crystal, space group, theory, Hill shear modulus [GPa], Hill-averaged Young's modulus [GPa], elastic constant C11 [GPa], elastic constant C12 [GPa], elastic constant C13 [GPa], elastic constant C33 [GPa]
ordered Sc0.5Al0.5N, "P4/mmm, No. 123", PET-OMat-S (machine-learned potential), 164.3, 390.7, 454.1, 55.24, 124.0, 368.7